Compound & Case & Theory & Remark & Bader atomic charge q(Cu) in the electronic ground state [e] & Atoms-in-molecules (AIM) charge on Cu with the core vacancy present and its charge counted [e] \\
\hline
clean Cu(111) surface & surface Cu atom (bonded to 9 Cu, and to Cl and Mo of the adsorbate; 0.1 Å above the adsorbate-free surface's top heavy atom) beside the adsorbed product of the step MoOCl4 → MoOCl3* + Cl*, coverage 1.14 per nm² & r2SCAN on r2SCAN+rVV10 geometries & may be in another magnetic state; the product may have lower forms & 0.10 & 0.59 \\